Calculated properties

rhombohedral BiFeO3 (R3c), at 300 K by r2SCAN+U => median free path of the heat carriers 45 nm, median vg of heat-carrying phonons 2.4 km s⁻¹, median phonon lifetime (heat-carrying modes) 17 ps
LaHfSbO6 (P312), absolute temperature 600 K by r²SCAN => median free path of the heat carriers 13 nm, median vg of heat-carrying phonons 2.6 km s⁻¹, median phonon lifetime (heat-carrying modes) 4.8 ps
ordered Hf0.5Zr0.5O2 (P21/c), absolute temperature 600 K by r²SCAN => median free path of the heat carriers 13 nm, median vg of heat-carrying phonons 3.4 km s⁻¹, median phonon lifetime (heat-carrying modes) 4.2 ps
Zn2SiSe4 (I-42m), absolute temperature 600 K by r²SCAN => median free path of the heat carriers 43 nm, median vg of heat-carrying phonons 2.2 km s⁻¹, median phonon lifetime (heat-carrying modes) 18 ps